Within TM, PdZrSc₂ (P4/mmm) is found to have a theoretical band gap of 0.0 eV.
aluminum(II) oxide (I4/mmm) was studied in DFT (r2SCAN), where its elastic stiffness coefficient c11 equals 198.9 GPa, its elastic stiffness coefficient c12 equals 224.3 GPa, its elastic stiffness coefficient c13 equals 64.73 GPa, its elastic stiffness coefficient c33 equals 219.7 GPa and its elastic stiffness coefficient c44 equals 52.11 GPa.
Within SOGGA11, a neutral O interstitial in TiFe2Al (P4/mmm) (32-atom cell, from the pure elements) (remark: doubtful: it includes the strain energy of another functional's geometry) is found to have a ΔEf of -0.8 eV.
W₂Ba₃O₉ (R3̄c) was studied in DFT (PBEsol), where its lattice constant a equals 10.07 Å and its length of lattice vector c equals 13.88 Å. Measurements on it find a = 10.14, c = 13.973 Å (Cs3Tl2Cl9 type, neutron powder diffraction).
Within optB86b-vdW, a neutral missing Au atom (v_Au) (next to 8 Al and 3 Au) in Al₆Au₃Co (P3m1) (40-atom cell, μi = μi(pure element)) (remark: doubtful: it includes the strain energy of another functional's geometry) is found to have a ΔEf of 1.1 eV.
IrWNb₆ (Amm2) was studied in DFT (LDA), where its DOS within ~0.4 eV of EF equals 0.714 states/eV per atom.
Within TM, Y3Sc2InN6 (C2/m) is found to have a hole effective mass (harmonic mean over directions) of 0.464 m_0.
Within DFT (PBEsol), a (010) film of TiPt2 (about 8 Å thick, with Ag for the outermost Pt) is found to have a work function φ of 4.3 eV.
a CrTi₅N₆(010) slab (C2/m) (4.4 Å thick layer) was studied in DFT (PBEsol) (remark: not the ground state), where its average nearest-neighbour interatomic distance equals 2.033 Å, its extent of the slab's atomic coordinates along the surface normal equals 2.927 Å and its minimum distance between any two atoms equals 1.991 Å.
Within hybrid DFT (HSE06), a film with its surfaces parallel to the (110) planes of barium vanadium trisulfide (thickness ≈ 11 Å, Te substituted for the outermost S) (remark: doubtful) is found to have a CBM depth below vacuum of 4.1 eV.
A neutral Ag-on-Al antisite defect (Ag_Al) in Al₄AgNiCo₂ (Cmmm) (calculated in a cell of 32 atoms) was studied in hybrid DFT (HSE06), where its DOS within ~0.4 eV of EF equals 0.281 states/eV per atom.
CuIr (C2/m) was studied in hybrid DFT (HSE06), where its theoretical band gap equals 0.0 eV.
a Mn₂MgF₆(0001) slab (R3̄) (10.1 Å thick layer) was studied in hybrid DFT (HSE06), where its CBM depth below vacuum equals 2.7 eV.
a ZrHfCSb(112̄0) slab (P3̄m1) (8.5 Å thick layer) was studied in MACE-MPA-0 (machine-learned potential), where its γ_surf equals 1.7 J/m^2.
Within DFT (r2SCAN), a neutral Al-on-Ru antisite defect (Al_Ru) (site 2 of 2) in Al₆Ni₂CoRu₃ (I4/mmm) (calculated in a cell of 24 atoms) is found to have a mean radial shift ⟨Δr⟩ of the defect's first neighbours (negative if inward) of 0.072 Å and a max. displacement of host atoms of 0.072 Å.
Within DFT (r2SCAN), Mg substituting for In in rock-salt InN (Fm-3m) (1 in 16) is found to have a lattice constant a of 4.646 Å, a mean dopant-site bond length (CN = 6) of 2.324 Å and a ΔV/V (per-atom volumes) of -1.030 %.
Within DFT (r2SCAN), an aluminium oxide(001) slab (C2/c) (11.6 Å thick layer) is found to have a CBM depth below vacuum of 2.0 eV. When Al2O3 (phase not stated) is measured, the electron affinity is 1.92 eV.
In at the Si position (In_Si) in GaFe₂Si (P4/mmm) (on 1 of 8 sublattice sites) was studied in DFT (r2SCAN) (remark: doubtful: the cells may be in different spin or electronic states, so their differences needn't come from the stated change), where its DOS within ~0.4 eV of EF equals 0.576 states/eV per atom, its DOS spin polarization near EF equals -31.28 %, its net magnetic moment of the simulation cell (spin only) equals 4.007 Bohr magnetons and its highest spin moment of any atom equals 1.420 Bohr magnetons.
A neutral missing Ag atom (v_Ag) in AgPd₃Hf₂ (P4mm) (calculated in a cell of 24 atoms) was studied in DFT (PBEsol), where its DOS within ~0.4 eV of EF equals 0.483 states/eV per atom.
Neutral N in an interstitial position (Nᵢ) in Ga₂FeZr₆ (P6̄2m) (27-atom cell, μi = μi(pure element)) was studied in r2SCAN+rVV10 (remark: doubtful: it includes the strain energy of another functional's geometry), where its ΔEf equals -3.1 eV.
Au at the Mg position (Au_Mg) (4-fold site) in Ga₂ZnMg₅ (P6₃/mmc) (on 1 of 30 sublattice sites) was studied in AM05 (remark: doubtful: it includes the strain energy of another functional's geometry), where its substitutional energy equals -0.7 eV.
Within SG4, an Au₅Pt₄(110) slab (I4/mmm) (12.1 Å thick layer) (remark: doubtful) is found to have a DOS within ~0.2 eV of EF of 0.831 states/eV per atom.
The (001) surface of Rh2WO6 (P42/mnm) (18.0 Å film) was studied in r2SCAN+SOC, where its VBM depth below vacuum equals 4.3 eV.
Within DFT (r2SCAN), a Cu₂BaSe₂(112̄0) slab (P3̄m1) (4.2 Å thick layer) is found to have a CBM depth below vacuum of 1.9 eV.